{"formula": "BSG oxide with a 4:15 B-to-Si atomic ratio (simulation cell Si30B8O72)", "case": "reaction B-O + NH3 → B-NH2 + H-O of one molecule with one B-O bond, local environment of one typical 1.36 Å bond: 3 O around the attacked B, 1 B and 1 Si around the departing O, with a 125° bond angle at the latter", "xc": "PBE0-D3(BJ) on r²SCAN+rVV10 geometries", "remark": "not checked against measurements; the glass is a bond-switching model", "energy of the molecule beside the bond before it reacts (relative to the free gas and the empty glass) [eV]": -0.92}
{"formula": "diamond cubic silicon", "case": "pair made of a carbon substitutional and a zinc substitutional, charge -1, spin 1/2, about Cs symmetry, nucleus: Si with 4 Si at 2.36 to 2.38 Å, 2.37 Å from the atom with the most spin, mean of 2 alike", "xc": "PBEsol on HSE06 geometries", "net spin on the atom (in its Voronoi cell) [electrons]": 0.043}